Relaxed structures from a DFT study of CH3 adsorbed on Al-terminated θ-CuAl2(001) precovered with 1.1 iPr-amd per nm²

They can include metastable forms and reference structures, such as a clean host or a free molecule. Learned potentials proposed many of the starting structures, and made any amorphous part.

A slab (Al80C17Cu30H37N4), relaxed in rev-vdW-DF2 with the first 60 atoms held:
168
Lattice="13.5152 0 0 0 13.5152 0 0 0 25" pbc="T T F"
Al 2.275 0.068 6
Al 5.474 0.428 6
Al 13.447 2.275 6
Al 3.131 2.635 6
Al 7.681 2.771 6
Al 10.88 3.131 6
Al 5.338 4.978 6
Al 8.537 5.338 6
Al 13.087 5.474 6
Al 2.771 5.834 6
Al 10.744 7.681 6
Al 0.428 8.041 6
Al 4.978 8.177 6
Al 8.177 8.537 6
Al 2.635 10.384 6
Al 5.834 10.744 6
Al 10.384 10.88 6
Al 0.068 11.24 6
Al 8.041 13.087 6
Al 11.24 13.447 6
Cu 0 0 7.218
Cu 9.461 1.352 7.218
Cu 5.406 2.703 7.218
Cu 1.352 4.055 7.218
Cu 10.812 5.406 7.218
Cu 6.758 6.758 7.218
Cu 2.703 8.109 7.218
Cu 12.164 9.461 7.218
Cu 8.109 10.812 7.218
Cu 4.055 12.164 7.218
Al 3.987 0.924 8.435
Al 7.186 1.284 8.435
Al 11.736 1.419 8.435
Al 1.419 1.779 8.435
Al 9.393 3.627 8.435
Al 12.591 3.987 8.435
Al 3.627 4.122 8.435
Al 6.826 4.482 8.435
Al 1.284 6.33 8.435
Al 4.482 6.69 8.435
Al 9.033 6.826 8.435
Al 12.232 7.186 8.435
Al 6.69 9.033 8.435
Al 9.889 9.393 8.435
Al 0.924 9.529 8.435
Al 4.122 9.889 8.435
Al 12.096 11.736 8.435
Al 1.779 12.096 8.435
Al 6.33 12.232 8.435
Al 9.529 12.591 8.435
Cu 0 0 9.653
Cu 9.461 1.352 9.653
Cu 5.406 2.703 9.653
Cu 1.352 4.055 9.653
Cu 10.812 5.406 9.653
Cu 6.758 6.758 9.653
Cu 2.703 8.109 9.653
Cu 12.164 9.461 9.653
Cu 8.109 10.812 9.653
Cu 4.055 12.164 9.653
Al 2.253 0.087 10.836
Al 5.502 0.432 10.779
Al 3.125 2.623 10.826
Al 7.671 2.759 10.847
Al 10.92 3.109 10.782
Al 5.301 5.004 10.783
Al 8.523 5.313 10.79
Al 13.122 5.517 10.803
Al 2.787 5.841 10.8
Al 10.742 7.702 10.817
Al 8.194 8.539 10.799
Al 2.588 10.411 10.757
Al 5.82 10.706 10.783
Al 10.385 10.919 10.782
Al 0.053 11.272 10.828
Al 8.037 13.107 10.839
Al 11.219 13.443 10.779
Al 13.474 2.256 10.853
Al 0.447 8.082 10.876
Al 4.953 8.141 10.891
Cu 13.5 0.001 12.136
Cu 9.416 1.366 12.116
Cu 5.438 2.706 12.147
Cu 10.829 5.438 12.112
Cu 6.719 6.794 12.136
Cu 8.142 10.88 12.137
Cu 3.988 12.185 12.112
Cu 1.366 3.992 12.165
Cu 2.708 8.13 12.158
Cu 12.183 9.516 12.163
Al 3.893 0.998 12.986
Al 9.377 3.672 13.043
Al 12.535 3.892 12.994
Al 3.711 4.365 12.999
Al 6.883 4.524 13.016
Al 9.874 9.342 13.042
Al 1.034 9.874 13.018
Al 4.177 9.925 13.02
Al 11.771 11.866 13.019
Al 6.303 12.372 12.96
Al 11.674 1.395 13.095
Al 1.304 6.312 13.106
Al 9.025 6.856 13.076
Al 12.334 7.189 13.072
Al 6.678 9.109 13.051
Al 7.222 1.376 13.355
Al 1.32 1.755 13.372
Al 1.818 12.446 13.442
Al 4.541 6.931 13.539
Al 9.232 12.808 13.452
H 6.405 3.125 15.105
H 0.29 3.398 15.128
H 2.788 11.022 15.199
H 9.548 11.081 15.159
N 7.437 1.378 15.302
N 1.149 1.56 15.318
N 1.954 12.88 15.346
N 8.709 12.934 15.341
C 4.638 7.154 15.535
H 4.608 12.496 15.823
H 2.549 3.819 15.904
H 4.959 8.155 15.861
C 7.997 0.362 15.982
C 1.541 0.468 15.996
C 6.741 2.515 15.968
C 0.639 2.789 15.986
H 5.347 6.416 15.95
H 3.645 6.948 15.972
H 7.222 10.79 16.049
C 2.593 11.723 16.037
C 9.199 11.696 16.015
H 4.805 1.527 16.062
H 8.56 3.685 16.146
H 11.211 12.462 16.27
H 12.193 1.923 16.354
H 0.693 10.781 16.504
C 1.733 3.653 16.625
C 3.987 12.023 16.601
C 5.435 2.173 16.695
C 8.125 10.824 16.678
C 7.672 3.446 16.752
H 8.508 9.795 16.764
C 12.901 2.606 16.85
H 4.879 3.106 16.874
H 1.312 4.638 16.885
H 4.471 11.075 16.889
C 10.462 11.907 16.857
H 12.4 3.581 16.958
H 7.146 4.391 16.962
C 1.68 10.92 16.972
H 2.121 9.923 17.128
H 10.893 10.928 17.119
C 7.749 0.233 17.467
C 1.478 0.458 17.507
H 2.168 3.224 17.539
H 3.985 12.678 17.484
H 6.803 13.208 17.631
H 5.579 1.679 17.666
H 8.012 3.038 17.714
H 7.84 11.155 17.685
H 0.511 0.038 17.827
H 10.285 12.455 17.794
H 7.66 1.208 17.945
H 1.566 1.46 17.927
H 13.106 2.227 17.86
H 2.265 13.355 17.94
H 1.537 11.379 17.959
H 8.544 13.195 17.967

A slab (Al80C17Cu30H37N4), relaxed in rev-vdW-DF2 with the first 60 atoms held:
168
Lattice="13.5152 0 0 0 13.5152 0 0 0 25" pbc="T T F"
Al 2.275 0.068 6
Al 5.474 0.428 6
Al 13.447 2.275 6
Al 3.131 2.635 6
Al 7.681 2.771 6
Al 10.88 3.131 6
Al 5.338 4.978 6
Al 8.537 5.338 6
Al 13.087 5.474 6
Al 2.771 5.834 6
Al 10.744 7.681 6
Al 0.428 8.041 6
Al 4.978 8.177 6
Al 8.177 8.537 6
Al 2.635 10.384 6
Al 5.834 10.744 6
Al 10.384 10.88 6
Al 0.068 11.24 6
Al 8.041 13.087 6
Al 11.24 13.447 6
Cu 0 0 7.218
Cu 9.461 1.352 7.218
Cu 5.406 2.703 7.218
Cu 1.352 4.055 7.218
Cu 10.812 5.406 7.218
Cu 6.758 6.758 7.218
Cu 2.703 8.109 7.218
Cu 12.164 9.461 7.218
Cu 8.109 10.812 7.218
Cu 4.055 12.164 7.218
Al 3.987 0.924 8.435
Al 7.186 1.284 8.435
Al 11.736 1.419 8.435
Al 1.419 1.779 8.435
Al 9.393 3.627 8.435
Al 12.591 3.987 8.435
Al 3.627 4.122 8.435
Al 6.826 4.482 8.435
Al 1.284 6.33 8.435
Al 4.482 6.69 8.435
Al 9.033 6.826 8.435
Al 12.232 7.186 8.435
Al 6.69 9.033 8.435
Al 9.889 9.393 8.435
Al 0.924 9.529 8.435
Al 4.122 9.889 8.435
Al 12.096 11.736 8.435
Al 1.779 12.096 8.435
Al 6.33 12.232 8.435
Al 9.529 12.591 8.435
Cu 0 0 9.653
Cu 9.461 1.352 9.653
Cu 5.406 2.703 9.653
Cu 1.352 4.055 9.653
Cu 10.812 5.406 9.653
Cu 6.758 6.758 9.653
Cu 2.703 8.109 9.653
Cu 12.164 9.461 9.653
Cu 8.109 10.812 9.653
Cu 4.055 12.164 9.653
Al 2.254 0.087 10.836
Al 5.503 0.432 10.779
Al 3.125 2.623 10.825
Al 7.671 2.759 10.847
Al 10.921 3.109 10.783
Al 5.302 5.004 10.783
Al 8.523 5.313 10.79
Al 13.122 5.516 10.804
Al 2.787 5.841 10.8
Al 10.742 7.702 10.817
Al 8.194 8.539 10.8
Al 2.588 10.41 10.757
Al 5.82 10.706 10.783
Al 10.385 10.919 10.781
Al 0.054 11.272 10.827
Al 8.038 13.107 10.838
Al 11.22 13.443 10.779
Al 13.475 2.256 10.853
Al 0.448 8.082 10.876
Al 4.954 8.141 10.891
Cu 13.502 0.001 12.137
Cu 9.418 1.366 12.115
Cu 5.44 2.705 12.147
Cu 10.829 5.437 12.112
Cu 6.719 6.794 12.137
Cu 8.143 10.879 12.137
Cu 3.99 12.184 12.112
Cu 1.367 3.992 12.166
Cu 2.709 8.13 12.158
Cu 12.184 9.516 12.162
Al 3.893 0.998 12.985
Al 9.376 3.672 13.044
Al 12.536 3.892 12.995
Al 3.712 4.364 12.999
Al 6.882 4.524 13.017
Al 9.875 9.342 13.043
Al 1.035 9.874 13.018
Al 4.178 9.925 13.02
Al 11.774 11.866 13.017
Al 6.305 12.371 12.961
Al 11.675 1.395 13.094
Al 1.304 6.312 13.106
Al 9.026 6.856 13.076
Al 12.334 7.188 13.072
Al 6.679 9.109 13.052
Al 7.225 1.374 13.356
Al 1.321 1.755 13.373
Al 1.821 12.445 13.442
Al 9.235 12.807 13.449
Al 4.542 6.93 13.539
H 6.4 3.115 15.107
H 0.286 3.392 15.132
H 2.787 11.018 15.198
H 9.602 11.101 15.167
N 7.441 1.373 15.303
N 1.154 1.558 15.32
N 1.961 12.879 15.347
N 8.727 12.938 15.342
C 4.636 7.152 15.535
H 4.617 12.489 15.813
H 2.546 3.821 15.905
H 4.95 8.156 15.862
C 8.009 0.362 15.982
C 1.55 0.468 15.998
C 6.738 2.506 15.969
C 0.64 2.786 15.989
H 5.349 6.419 15.95
H 3.644 6.94 15.971
C 2.6 11.721 16.037
C 9.245 11.715 16.021
H 4.804 1.512 16.055
H 7.288 10.769 16.078
H 8.552 3.682 16.154
H 11.246 12.519 16.251
H 12.198 1.914 16.357
H 0.698 10.791 16.519
C 1.731 3.655 16.627
C 3.998 12.015 16.593
C 5.432 2.155 16.693
C 8.196 10.825 16.699
C 7.663 3.441 16.756
H 8.6 9.805 16.786
C 12.905 2.596 16.856
H 4.873 3.086 16.878
H 1.307 4.638 16.884
H 4.481 11.066 16.876
C 10.511 11.961 16.852
H 12.402 3.569 16.969
H 7.131 4.383 16.963
C 1.69 10.923 16.978
H 2.126 9.923 17.13
H 10.96 10.993 17.125
C 7.762 0.23 17.467
C 1.497 0.459 17.509
H 2.167 3.229 17.542
H 4.003 12.669 17.477
H 6.827 13.186 17.63
H 5.576 1.654 17.66
H 8 3.035 17.72
H 7.914 11.156 17.707
H 0.536 0.031 17.836
H 10.331 12.521 17.78
H 7.652 1.203 17.945
H 1.579 1.462 17.927
H 13.113 2.211 17.862
H 2.293 13.363 17.936
H 1.559 11.382 17.966
H 8.567 13.208 17.97

A slab (Al80C17Cu30H37N4), relaxed in rev-vdW-DF2 with the first 60 atoms held:
168
Lattice="13.5152 0 0 0 13.5152 0 0 0 25" pbc="T T F"
Al 2.275 0.068 6
Al 5.474 0.428 6
Al 13.447 2.275 6
Al 3.131 2.635 6
Al 7.681 2.771 6
Al 10.88 3.131 6
Al 5.338 4.978 6
Al 8.537 5.338 6
Al 13.087 5.474 6
Al 2.771 5.834 6
Al 10.744 7.681 6
Al 0.428 8.041 6
Al 4.978 8.177 6
Al 8.177 8.537 6
Al 2.635 10.384 6
Al 5.834 10.744 6
Al 10.384 10.88 6
Al 0.068 11.24 6
Al 8.041 13.087 6
Al 11.24 13.447 6
Cu 0 0 7.218
Cu 9.461 1.352 7.218
Cu 5.406 2.703 7.218
Cu 1.352 4.055 7.218
Cu 10.812 5.406 7.218
Cu 6.758 6.758 7.218
Cu 2.703 8.109 7.218
Cu 12.164 9.461 7.218
Cu 8.109 10.812 7.218
Cu 4.055 12.164 7.218
Al 3.987 0.924 8.435
Al 7.186 1.284 8.435
Al 11.736 1.419 8.435
Al 1.419 1.779 8.435
Al 9.393 3.627 8.435
Al 12.591 3.987 8.435
Al 3.627 4.122 8.435
Al 6.826 4.482 8.435
Al 1.284 6.33 8.435
Al 4.482 6.69 8.435
Al 9.033 6.826 8.435
Al 12.232 7.186 8.435
Al 6.69 9.033 8.435
Al 9.889 9.393 8.435
Al 0.924 9.529 8.435
Al 4.122 9.889 8.435
Al 12.096 11.736 8.435
Al 1.779 12.096 8.435
Al 6.33 12.232 8.435
Al 9.529 12.591 8.435
Cu 0 0 9.653
Cu 9.461 1.352 9.653
Cu 5.406 2.703 9.653
Cu 1.352 4.055 9.653
Cu 10.812 5.406 9.653
Cu 6.758 6.758 9.653
Cu 2.703 8.109 9.653
Cu 12.164 9.461 9.653
Cu 8.109 10.812 9.653
Cu 4.055 12.164 9.653
Al 2.253 0.087 10.836
Al 5.501 0.433 10.78
Al 3.125 2.624 10.825
Al 7.671 2.758 10.848
Al 10.921 3.108 10.781
Al 5.302 5.004 10.783
Al 8.523 5.312 10.789
Al 13.123 5.517 10.803
Al 2.787 5.841 10.799
Al 10.742 7.701 10.817
Al 8.194 8.539 10.799
Al 2.588 10.411 10.757
Al 5.82 10.707 10.784
Al 10.385 10.918 10.782
Al 0.053 11.272 10.827
Al 8.037 13.107 10.839
Al 11.219 13.442 10.779
Al 13.475 2.256 10.853
Al 0.448 8.082 10.876
Al 4.954 8.142 10.89
Cu 13.501 0 12.136
Cu 9.417 1.365 12.115
Cu 5.439 2.706 12.149
Cu 10.83 5.438 12.111
Cu 6.719 6.794 12.136
Cu 8.142 10.88 12.137
Cu 3.989 12.186 12.113
Cu 1.366 3.991 12.166
Cu 2.709 8.13 12.158
Cu 12.184 9.516 12.163
Al 3.889 1 12.987
Al 9.379 3.671 13.042
Al 12.534 3.89 12.993
Al 3.711 4.364 13
Al 6.885 4.524 13.015
Al 9.874 9.341 13.042
Al 1.035 9.874 13.018
Al 4.178 9.926 13.02
Al 11.774 11.865 13.019
Al 6.304 12.374 12.961
Al 11.673 1.393 13.094
Al 1.306 6.312 13.106
Al 9.025 6.854 13.076
Al 12.335 7.188 13.073
Al 6.678 9.108 13.051
Al 7.226 1.376 13.359
Al 1.316 1.755 13.376
Al 1.818 12.445 13.442
Al 9.235 12.806 13.45
Al 4.541 6.93 13.538
H 6.465 3.151 15.115
H 0.265 3.388 15.135
H 2.812 11.033 15.196
H 9.547 11.072 15.154
N 7.456 1.38 15.305
N 1.138 1.555 15.322
N 1.955 12.88 15.346
N 8.713 12.927 15.34
C 4.644 7.15 15.535
H 4.614 12.53 15.817
H 2.519 3.822 15.918
H 5.378 6.432 15.943
H 4.938 8.161 15.861
C 8.009 0.359 15.982
C 1.534 0.465 15.998
C 6.789 2.531 15.974
C 0.617 2.779 15.991
H 3.66 6.914 15.978
H 7.219 10.785 16.036
C 2.61 11.731 16.036
C 9.197 11.685 16.011
H 4.83 1.589 16.074
H 8.637 3.655 16.145
H 12.175 1.899 16.346
H 11.212 12.445 16.271
H 0.723 10.765 16.506
C 1.702 3.648 16.637
C 4.001 12.05 16.596
C 5.477 2.219 16.706
C 8.12 10.816 16.67
C 12.876 2.583 16.85
C 7.747 3.438 16.755
H 8.499 9.786 16.756
H 4.943 3.166 16.887
H 1.274 4.628 16.9
H 4.497 11.109 16.885
C 10.461 11.89 16.856
H 12.369 3.554 16.962
H 7.246 4.395 16.969
C 1.709 10.916 16.971
H 2.163 9.924 17.125
H 10.888 10.908 17.115
C 7.757 0.227 17.467
C 1.468 0.45 17.509
H 3.991 12.707 17.478
H 2.138 3.218 17.55
H 6.805 13.211 17.625
H 5.612 1.721 17.676
H 8.082 3.02 17.714
H 7.832 11.148 17.676
H 0.507 0.015 17.825
H 10.285 12.436 17.794
H 7.675 1.201 17.95
H 1.542 1.452 17.932
H 13.079 2.198 17.857
H 2.263 13.357 17.942
H 1.564 11.371 17.959
H 8.545 13.179 17.967

A slab (Al80C17Cu30H37N4), relaxed in rev-vdW-DF2 with the first 60 atoms held:
168
Lattice="13.5152 0 0 0 13.5152 0 0 0 25" pbc="T T F"
Al 2.275 0.068 6
Al 5.474 0.428 6
Al 13.447 2.275 6
Al 3.131 2.635 6
Al 7.681 2.771 6
Al 10.88 3.131 6
Al 5.338 4.978 6
Al 8.537 5.338 6
Al 13.087 5.474 6
Al 2.771 5.834 6
Al 10.744 7.681 6
Al 0.428 8.041 6
Al 4.978 8.177 6
Al 8.177 8.537 6
Al 2.635 10.384 6
Al 5.834 10.744 6
Al 10.384 10.88 6
Al 0.068 11.24 6
Al 8.041 13.087 6
Al 11.24 13.447 6
Cu 0 0 7.218
Cu 9.461 1.352 7.218
Cu 5.406 2.703 7.218
Cu 1.352 4.055 7.218
Cu 10.812 5.406 7.218
Cu 6.758 6.758 7.218
Cu 2.703 8.109 7.218
Cu 12.164 9.461 7.218
Cu 8.109 10.812 7.218
Cu 4.055 12.164 7.218
Al 3.987 0.924 8.435
Al 7.186 1.284 8.435
Al 11.736 1.419 8.435
Al 1.419 1.779 8.435
Al 9.393 3.627 8.435
Al 12.591 3.987 8.435
Al 3.627 4.122 8.435
Al 6.826 4.482 8.435
Al 1.284 6.33 8.435
Al 4.482 6.69 8.435
Al 9.033 6.826 8.435
Al 12.232 7.186 8.435
Al 6.69 9.033 8.435
Al 9.889 9.393 8.435
Al 0.924 9.529 8.435
Al 4.122 9.889 8.435
Al 12.096 11.736 8.435
Al 1.779 12.096 8.435
Al 6.33 12.232 8.435
Al 9.529 12.591 8.435
Cu 0 0 9.653
Cu 9.461 1.352 9.653
Cu 5.406 2.703 9.653
Cu 1.352 4.055 9.653
Cu 10.812 5.406 9.653
Cu 6.758 6.758 9.653
Cu 2.703 8.109 9.653
Cu 12.164 9.461 9.653
Cu 8.109 10.812 9.653
Cu 4.055 12.164 9.653
Al 2.255 0.087 10.836
Al 5.503 0.432 10.779
Al 3.126 2.623 10.826
Al 7.672 2.759 10.847
Al 10.921 3.109 10.782
Al 5.303 5.004 10.783
Al 8.523 5.313 10.79
Al 13.123 5.516 10.804
Al 2.788 5.841 10.799
Al 10.742 7.702 10.818
Al 8.194 8.539 10.8
Al 2.589 10.41 10.757
Al 5.821 10.707 10.784
Al 10.385 10.919 10.781
Al 0.055 11.271 10.826
Al 8.038 13.107 10.838
Al 11.22 13.443 10.778
Al 13.476 2.256 10.853
Al 0.448 8.082 10.875
Al 4.954 8.142 10.891
Cu 13.503 0 12.136
Cu 9.419 1.367 12.113
Cu 5.441 2.705 12.148
Cu 10.83 5.438 12.112
Cu 6.72 6.794 12.137
Cu 8.144 10.88 12.138
Cu 3.992 12.185 12.112
Cu 1.367 3.991 12.165
Cu 2.709 8.13 12.158
Cu 12.184 9.515 12.162
Al 3.894 0.998 12.986
Al 9.378 3.672 13.044
Al 12.536 3.892 12.995
Al 3.712 4.364 12.999
Al 6.884 4.524 13.017
Al 9.875 9.343 13.044
Al 1.035 9.873 13.017
Al 4.179 9.925 13.02
Al 11.777 11.866 13.014
Al 6.306 12.372 12.962
Al 11.676 1.394 13.093
Al 1.306 6.311 13.106
Al 9.026 6.856 13.076
Al 12.336 7.188 13.072
Al 6.68 9.109 13.053
Al 7.228 1.375 13.356
Al 1.323 1.754 13.372
Al 1.821 12.444 13.44
Al 9.238 12.809 13.446
Al 4.542 6.93 13.538
H 6.401 3.114 15.107
H 0.287 3.39 15.132
H 2.793 11.017 15.194
H 9.64 11.119 15.172
N 7.449 1.377 15.303
N 1.155 1.555 15.319
N 1.964 12.877 15.344
N 8.744 12.947 15.342
C 4.637 7.152 15.535
H 4.62 12.49 15.809
H 2.548 3.817 15.905
H 4.967 8.151 15.862
C 8.025 0.37 15.982
C 1.551 0.465 15.996
C 6.743 2.507 15.969
C 0.641 2.782 15.989
H 5.338 6.407 15.951
H 3.642 6.956 15.97
C 2.605 11.719 16.033
C 9.282 11.734 16.024
H 4.813 1.508 16.057
H 8.553 3.691 16.149
H 7.336 10.766 16.105
H 11.276 12.562 16.23
H 12.198 1.913 16.355
H 0.705 10.785 16.515
C 1.732 3.651 16.626
C 4.003 12.015 16.588
C 5.44 2.151 16.696
C 8.25 10.836 16.717
C 7.665 3.447 16.753
H 8.667 9.821 16.805
C 10.551 12.002 16.842
C 12.906 2.592 16.855
H 4.879 3.08 16.885
H 1.309 4.634 16.884
H 4.487 11.065 16.87
H 12.404 3.566 16.971
H 7.131 4.389 16.958
C 1.696 10.919 16.974
H 2.134 9.92 17.125
H 11.013 11.042 17.122
C 7.785 0.24 17.469
C 1.498 0.455 17.507
H 2.169 3.224 17.541
H 4.007 12.667 17.474
H 6.859 13.184 17.637
H 5.588 1.648 17.661
H 8.005 3.045 17.718
H 7.974 11.168 17.726
H 0.539 0.024 17.834
H 10.372 12.57 17.767
H 7.663 1.214 17.944
H 1.579 1.458 17.926
H 13.113 2.206 17.861
H 2.295 13.36 17.934
H 1.565 11.377 17.963
H 8.6 13.232 17.971

A slab (Al80C16Cu30H34N4), relaxed in rev-vdW-DF2 with the first 60 atoms held:
164
Lattice="13.5152 0 0 0 13.5152 0 0 0 25" pbc="T T F"
Al 2.275 0.068 6
Al 5.474 0.428 6
Al 13.447 2.275 6
Al 3.131 2.635 6
Al 7.681 2.771 6
Al 10.88 3.131 6
Al 5.338 4.978 6
Al 8.537 5.338 6
Al 13.087 5.474 6
Al 2.771 5.834 6
Al 10.744 7.681 6
Al 0.428 8.041 6
Al 4.978 8.177 6
Al 8.177 8.537 6
Al 2.635 10.384 6
Al 5.834 10.744 6
Al 10.384 10.88 6
Al 0.068 11.24 6
Al 8.041 13.087 6
Al 11.24 13.447 6
Cu 0 0 7.218
Cu 9.461 1.352 7.218
Cu 5.406 2.703 7.218
Cu 1.352 4.055 7.218
Cu 10.812 5.406 7.218
Cu 6.758 6.758 7.218
Cu 2.703 8.109 7.218
Cu 12.164 9.461 7.218
Cu 8.109 10.812 7.218
Cu 4.055 12.164 7.218
Al 3.987 0.924 8.435
Al 7.186 1.284 8.435
Al 11.736 1.419 8.435
Al 1.419 1.779 8.435
Al 9.393 3.627 8.435
Al 12.591 3.987 8.435
Al 3.627 4.122 8.435
Al 6.826 4.482 8.435
Al 1.284 6.33 8.435
Al 4.482 6.69 8.435
Al 9.033 6.826 8.435
Al 12.232 7.186 8.435
Al 6.69 9.033 8.435
Al 9.889 9.393 8.435
Al 0.924 9.529 8.435
Al 4.122 9.889 8.435
Al 12.096 11.736 8.435
Al 1.779 12.096 8.435
Al 6.33 12.232 8.435
Al 9.529 12.591 8.435
Cu 0 0 9.653
Cu 9.461 1.352 9.653
Cu 5.406 2.703 9.653
Cu 1.352 4.055 9.653
Cu 10.812 5.406 9.653
Cu 6.758 6.758 9.653
Cu 2.703 8.109 9.653
Cu 12.164 9.461 9.653
Cu 8.109 10.812 9.653
Cu 4.055 12.164 9.653
Al 2.251 0.066 10.847
Al 5.507 0.425 10.78
Al 3.111 2.587 10.777
Al 7.681 2.752 10.84
Al 10.921 3.104 10.773
Al 5.305 4.982 10.806
Al 8.531 5.307 10.785
Al 13.112 5.515 10.804
Al 2.77 5.823 10.821
Al 10.732 7.705 10.807
Al 4.98 8.209 10.811
Al 8.19 8.546 10.809
Al 2.593 10.413 10.764
Al 5.834 10.751 10.813
Al 10.381 10.922 10.781
Al 0.058 11.271 10.825
Al 8.041 13.1 10.839
Al 11.221 13.441 10.773
Al 13.469 2.251 10.856
Al 0.432 8.08 10.866
Cu 13.506 0.002 12.137
Cu 9.423 1.355 12.107
Cu 5.465 2.687 12.145
Cu 10.828 5.439 12.105
Cu 6.743 6.784 12.121
Cu 2.683 8.136 12.138
Cu 8.134 10.873 12.149
Cu 3.996 12.175 12.127
Cu 1.338 3.991 12.164
Cu 12.179 9.527 12.156
Al 3.888 1.001 12.979
Al 12.509 3.875 12.991
Al 6.938 4.501 13.002
Al 9.878 9.355 13.049
Al 1.031 9.871 13.016
Al 4.175 9.889 13.039
Al 11.778 11.872 13.013
Al 6.311 12.388 12.98
Al 11.667 1.373 13.102
Al 9.424 3.649 13.058
Al 3.631 4.104 13.075
Al 1.243 6.325 13.091
Al 4.437 6.617 13.064
Al 9.038 6.866 13.069
Al 12.288 7.212 13.079
Al 6.668 9.08 13.082
Al 7.251 1.376 13.362
Al 1.324 1.761 13.379
Al 1.818 12.439 13.44
Al 9.239 12.802 13.451
H 6.436 3.127 15.112
H 0.23 3.37 15.141
H 2.805 11.029 15.195
H 9.667 11.126 15.189
N 7.469 1.381 15.31
N 1.126 1.549 15.323
N 1.957 12.879 15.344
N 8.76 12.948 15.351
H 4.616 12.523 15.802
C 8.043 0.374 15.99
C 1.528 0.459 15.997
C 6.77 2.515 15.974
C 0.581 2.76 15.996
H 2.474 3.823 15.959
C 2.611 11.73 16.033
C 9.306 11.743 16.039
H 4.833 1.528 16.057
H 7.368 10.761 16.128
H 8.589 3.683 16.16
H 11.296 12.58 16.232
H 12.145 1.857 16.318
H 0.717 10.787 16.527
C 4.006 12.045 16.585
C 5.462 2.168 16.697
C 1.645 3.641 16.661
C 8.282 10.841 16.738
C 12.836 2.538 16.841
C 7.698 3.447 16.762
H 8.708 9.829 16.83
H 4.904 3.1 16.883
H 1.202 4.617 16.914
H 4.502 11.104 16.87
C 10.575 12.024 16.852
H 12.318 3.503 16.965
H 7.171 4.393 16.964
C 1.713 10.922 16.978
H 2.154 9.923 17.118
H 11.041 11.069 17.142
C 7.798 0.244 17.476
C 1.466 0.44 17.508
H 4.003 12.703 17.467
H 2.069 3.217 17.583
H 6.871 13.186 17.638
H 5.603 1.665 17.663
H 8.031 3.042 17.727
H 8.005 11.176 17.746
H 13.034 2.137 17.843
H 10.395 12.602 17.77
H 0.52 13.489 17.828
H 1.51 1.442 17.933
H 2.282 13.371 17.936
H 7.673 1.217 17.952
H 1.59 11.372 17.971
H 8.61 13.236 17.982
